Computed values

Formula, Case, Method, Remark, "Segregation energy of the interstitial solute to the free surface, referenced to an interstitial site in bulk Cu, most favourable site on either fracture surface (negative favours segregation) [eV]"
H at the Σ7 (321)[-111] symmetric tilt grain boundary in fcc Cu, one solute atom per 0.96 nm², r2SCAN meta-GGA, not checked against measurements, -0.75